With DFT-r2SCAN, we obtain for tetragonal NiZr2N2 (space group I4/mmm) a bulk modulus of 240 GPa.
With r2SCAN+U, we obtain for FeAl2O4 (space group I41/amd) a bulk modulus of 206 GPa. When FeAl2O4 (spinel, Fd-3m) is measured, the bulk modulus is 210.3 GPa (298 K, adiabatic, ultrasonic pulse).
With DFT-r2SCAN, we obtain for trigonal SrMg2As2 (space group P-3m1) a bulk modulus of 52 GPa.
Calculations on NdFe4Al8 (space group I4/mmm) with DFT-r2SCAN yield a bulk modulus of 109 GPa.
Calculations on tetragonal TlCu4S3 (space group P4/mmm) with DFT-r2SCAN yield a bulk modulus of 56 GPa.
Calculations on Ag2MgSiSe3S (space group Cm) with DFT-r2SCAN yield a bulk modulus of 56 GPa.
With DFT-r2SCAN, we obtain for orthorhombic Li2MgGeO4 (space group Pmn2_1) a bulk modulus of 91 GPa.
With DFT-r2SCAN, we obtain for hexagonal TiB2 a bulk modulus of 261 GPa. Experiment gives TiB2 (P6/mmm) a bulk modulus of 244 GPa.